alpha-trisilicon tetranitride, C at the N position, lattice site of multiplicity 2 and Wyckoff letter a, bonded to 3 Si, bond lengths averaging 1.73 Å
functional: DD-RSH-CAM
remark: this method missed its lab check on levels
zero phonon line (electron capture at charge 0): 3.96 eV
relaxation energy (electron capture at charge 0): 0.90 eV
mean phonon energy (electron capture at charge 0): 95 meV
lower bound on the Huang Rhys factor (electron capture at charge 0): 9.5
classical barrier to nonradiative capture (electron capture at charge 0): 2.59 eV
emission peak if radiative (electron capture at charge 0): 3.06 eV

P-substituted 2H-MoS2 (P63/mmc, 6.25% of the S sublattice, 2.3×10²¹ dopants/cm³), bulk layered structure, periodically repeated neutral impurities, r2SCAN+rVV10 lattice of the pure host, spin-orbit coupling not included
functional: TASK on r2SCAN+rVV10 geometries
remark: not checked against measurements
Fermi level below the valence band edge (undoped host with as many holes in rigid bands): 0.741 eV
density of states at the Fermi level (undoped host with as many holes in rigid bands): 8.1e+21 per eV per cm³

bare, unpassivated (0001) surface of the α polymorph of Al2O3, intact adsorbed SiMe3Cl, coverage 0.73 × 10¹⁴ cm⁻²
functional: r2SCAN on r2SCAN+rVV10 geometries
remark: at best metastable, as a reacted form is lower
shift of the vacuum level by the adsorbate (relative to the adsorbate-free surface): -0.72 eV

interstitial H in amorphous In-Zn-O with an In/Zn atomic ratio of 1/5
functional: HSE06
remark: a learned potential made the glass; not checked against measurements; in r2SCAN it would probably ionise first at some sites; a larger cell would probably lower r2SCAN's barrier at some sites
standard deviation over sites of the lowest single-hop barrier (charge -1, H moves among the metals): 0.39 eV

Zn-Ti co-doped wurtzite AlN with 16.7% Zn and 16.7% Ti on the cation sites, (0001) film, biaxial strain ε = +2%, one Al32Zn8Ti8N48 quasirandom cell, no domain walls
functional: r2SCAN+rVV10
remark: not checked against measurements
elastic constant C11: 315 GPa
elastic constant C12: 123 GPa
elastic constant C13: 117 GPa
elastic constant C33: 239 GPa
elastic constant C44: 105 GPa

amorphous InGaZnO4 (cooled at 270 K/ps), In atom (bonded to 6 O; to 5 O without the defect; 3.85 Å from the defect) at an O vacancy holding one H (charge -1; as H on metal; the missing O was bonded to 1 In and 2 Ga; nearest metals Ga at 1.7 Å, Ga at 1.8 Å, In at 2.5 Å, Ga at 3.4 Å and Zn at 3.4 Å)
functional: HSE06 on r2SCAN geometries
remark: such values missed their lab check, which had only other elements; a learned potential made the glass; metals trap two of the electrons, and in HSE06 such forms are almost never as stable as charge +1; includes a lasting rearrangement of the glass
quadrupole coupling C_Q of ¹¹⁵In: -46 MHz

zirconium monosilicide [No. 63], Zr_Si–V_Si defect complex
functional: PBEsol
remark: the same calculation in r2SCAN missed its lab check on diffusion in compounds
migration barrier (along a): 4.08 eV
activation energy of diffusion, formation plus migration (along a, stoichiometric crystal at 300 °C): 9.91 eV
migration barrier (along c): 2.55 eV
activation energy of diffusion, formation plus migration (along c, stoichiometric crystal at 300 °C): 8.38 eV
migration barrier counted from the lowest metastable state on its path (along c): 0.96 eV

gas-phase ligand-exchange reaction MoF6 + SiH2Cl2 → MoClF5 + SiH2ClF
functional: transition-state theory with Eckart tunneling on PBE0-D3(BJ)//ωB97X-D3(BJ)
remark: not checked against measurements
log10 of the rate constant in cm³ molecule⁻¹ s⁻¹ (100 °C, high-pressure limit): -30.0
log10 of the rate constant in cm³ molecule⁻¹ s⁻¹ (200 °C, high-pressure limit): -26.8
log10 of the rate constant in cm³ molecule⁻¹ s⁻¹ (300 °C, high-pressure limit): -24.7
log10 of the rate constant in cm³ molecule⁻¹ s⁻¹ (400 °C, high-pressure limit): -23.1